r2SCAN run on amorphous InGaZnO4 (a-InGaZnO4), Zn atom (with a share of the trapped electrons; neighbours O at 1.89 and 2.01 Å; nearest metal Ga at 2.48 Å; 1.63 Å from the defect) at an O vacancy (charge 0; the missing O was bonded to 1 Ga and 2 Zn; nearest metals Zn at 1.6 Å, Ga at 1.7 Å, Zn at 1.8 Å, Zn at 2.7 Å and Zn at 3.3 Å) (remark: such values missed their lab check; a learned potential made the glass) finished: quadrupole coupling C_Q of ⁶⁷Zn = 40.7 MHz, field-gradient asymmetry η = 0.31